Simulation summary

Task: estimate the r2SCAN+SOC result for a neutral Si-on-Ir antisite (site 2 of 2) in ZrTaIr2Si2 [Pmn21] (24-atom cell).
Answer: density of states within about 0.4 eV of the Fermi level 0.389 states/eV per atom

Task: estimate the r²SCAN result for a neutral vacancy on the Pt sublattice (V_Pt) in Bi₄Pt₃La₃ [I4̄3d] (40-atom cell).
Answer: density of states within about 0.4 eV of the Fermi level 0.750 states/eV per atom